First-principles data

With r2SCAN-D4//ωB97X-D3(BJ), we obtain for the gas-phase dissociative electron attachment e⁻ + ZrCpBr3 → ZrBr3⁻ + Cp (remark: not checked against measurements; a ground state's spin is unsure) a thermochemical threshold at 0 K of 2.57 eV.
Calculations on the intermediate in the aqueous cleavage of the Si-C bond of SiF3-CH3 (a cluster model of a low-k organosilicate) by HF (1 further explicit water, etchant at 1 mol/L, associative path; at this point: adduct) with ωB97M-V/SMD//B3LYP-D4 yield a Si(central)–C(leaving) Wiberg index of 0.80, a central Si atomic charge (IAO) of 1.96 e and an IAO charge on the leaving C of -0.94 e.
Calculations on WCl_ads + H_ads -> W_ads + HCl_ads on t-WSi2(112) (Si-terminated) with r2SCAN+rVV10//rev-vdW-DF2 (remark: this method puts whole depositions too far uphill) yield a reaction energy relative to isolated adsorbed species, without coadsorbate interactions of 3.08 eV.
Calculations on an O atom (bonded to 2 Si of the surface) of reacted O3 (split into O (on Si) and O2 (on Ge and Si)) on Si0.5Ge0.5(100)-(2×1):H with one H per dimer atom (surface coverage 0.82 nm⁻²) with r2SCAN ΔSCF on r2SCAN+rVV10 geometries (remark: one random arrangement of the alloy; other products may be lower) yield an E_B(O 1s) (adsorbate-free surface E_vac = 0, calibrated to one experimental line) of 535.98 eV.
With r2SCAN+rVV10, we obtain for layered Y-doped Pca2₁ ZrO2, Y on 6.25% of cation sites filling adjacent cation planes ⊥ b in turn, with compensating vacancies on 1.56% of O sites (Zr30Y2O63 simulation cell under stress-free conditions, homogeneous 180° switching with the roles of the ferroelectric and spacer layers reversed) a volume per cation at the transition state of 34.27 Å3 and a calculated energy band gap (at the transition state) of 4.13 eV.
Calculations on cyclic CCH2CH2CHCHCHCH2CH adsorbed on the Rh(211) surface with rev-vdW-DF2 yield a Bader net charge Q_ads of -0.25 e, a Δφ on adsorption at 1.07 nm² per adsorbate of -0.87 eV and a maximum harmonic vibrational wavenumber of the adsorbate of 3013 1/cm.
With optB88-vdW//r2SCAN+rVV10, we obtain for the reaction C5H13O2Si* → C3H7* + C2H6O2Si* at a full inhibitor layer of trimethoxy(propyl)silane (bound by Si(nPr)(OMe)3 → SiC5H13O2* + CH3O*; 1.7 per nm²) on bare TiN(100) (1.78 nm² cell) (remark: r2SCAN+rVV10 missed its lab check on layers' densities and losses; an unconfirmed saddle; the saddle may be that of another motion) a reaction barrier of 1.57 eV.
With r2SCAN on r2SCAN+rVV10 geometries, we obtain for a Cl atom (bonded to Si; one of 5 alike) of intact adsorbed Si2Cl6 on Ir(111), with a quarter layer of O in fcc hollows (2×2) (coverage 0.98 per nm²) (remark: at best metastable, as a reacted form is lower; a charge-transfer final state, so the main line may lie higher) a net Bader charge of the core-ionized chlorine atom, core-hole charge included of -0.05 e and an increase in the adsorbate's Bader electron population with the core hole (an overestimate of the charge transfer) of 0.50.